Calculated properties

orthorhombic Ta8Pt(001) slab (space group Fmmm), 13.6 Å film; HSE03 (remark: doubtful: it includes the strain energy of another functional's geometry); specific surface energy 3.00 J/m²
Na3HoCl6 (space group P21/c); HLE17; theoretical band gap E_g 1.07 eV
cubic RhNiAuIn (space group F-43m), V_{Ni}⁰, 32-atom cell; r2SCAN+rVV10; DOS near E_F (about ±0.4 eV) 0.580 states/eV per atom
rhombohedral RhCu5 (space group R32), V_{Cu}⁰ (next to 9 Cu and 3 Rh), 24-atom cell; DFT (LDA); DOS near E_F (about ±0.4 eV) 0.561 states/eV per atom
orthorhombic IrCuAl2 (space group Cmme); DFT-HSE06; DOS near E_F (about ±0.4 eV) 0.057 states/eV per atom
Ag7Al (space group P4/mmm), Zn substituting for Al, 1 in 4; HISS (remark: doubtful); DOS near E_F (about ±0.4 eV) 0.250 states/eV per atom
monoclinic Sr2CaAg2Al7 (space group C2/m), Sr_{i}⁰, 36-atom cell; v2-sregTM; DOS near E_F (about ±0.4 eV) 0.391 states/eV per atom
tetragonal Pt9ZnIn2 (space group P4/mmm), Cd_{In}, 1 in 4; DFT-PBEsol; substitution energy 0.77 eV
monoclinic Ba3Mg2As4(010) slab (space group C2/m), 6.8 Å film; DFT-PBEsol; CBM depth below vacuum 2.97 eV
tetragonal Sc4GeS3(100) slab (space group I4/mmm), 13.1 Å film; DFT-r2SCAN; electron work function 3.16 eV
orthorhombic Zr2CuSi4(001) slab (space group Cmcm), 3.7 Å film; EV93; DOS near E_F (about ±0.2 eV) 0.499 states/eV per atom
tetragonal V4MoMn5(110) slab (space group P4/mmm), 4.0 Å film; r2SCAN+rVV10; electron work function 4.72 eV
tetragonal TaAs (space group I41md), W_{As}, 1 in 18; BEEF-vdW (remark: doubtful: it includes the strain energy of another functional's geometry); substitution energy 3.97 eV
tetragonal Mg2Rh2Al (space group P4/mbm), Rh_{Al}⁰, 40-atom cell; DFT-HSE06; DOS near E_F (about ±0.4 eV) 0.189 states/eV per atom
tetragonal TaMo3(001) slab (space group P4/nmm), 12.7 Å film; r2SCAN+SOC; electron work function 3.86 eV
Ge3Te4, (001) film, about 12 Å thick, with Se for the outermost Te; DFT-HSE06; theoretical band gap E_g 0.00 eV
monoclinic Fe2Co2Al7(010) slab (space group C2/m), 11.1 Å film; DFT-r2SCAN (remark: doubtful); specific surface energy 2.07 J/m²
orthorhombic YCuMnTe3 (space group Cmcm), sheet, 2 layers; PBEsol+DMFT; long-time d-shell moment in the paramagnet (maximum over sites) 4.189 μB; largest instantaneous d-shell moment m_inst 4.248 μB
R-phase BiFeO3, Mn_{Bi}, 1 in 6; DFT-r2SCAN; unit-cell parameter a 5.493 angstrom; lattice constant c 13.82 angstrom; average distance from the impurity site to the 6 nearest atoms 2.110 angstrom; ΔV_atom/V_atom -3.313 %
orthorhombic Zr3AuC (space group Cmcm); MACE-MPA-0 (machine-learned potential); formation enthalpy -0.68 eV atom⁻¹
monoclinic In5GaSe3S3 (space group Cm), sheet, 2 layers; rev-vdW-DF2; CBM depth below vacuum 4.74 eV
tetragonal Pd5AgZn4(110) slab (space group P4/mmm), 8.2 Å film; DFT-PBEsol; electron work function 4.66 eV
cubic MgYCu4 (space group F-43m); r2SCAN-L; theoretical band gap E_g 0.00 eV
Ta2NbMoTe8 (space group Imm2), P substituting for Te (site 4 of 4), 12.5% P; DFT (LDA) (remark: doubtful: the cells may differ in a second way, such as a distortion that only some of them made, so their differences needn't come from the stated change); DOS near E_F (about ±0.4 eV) 0.590 states/eV per atom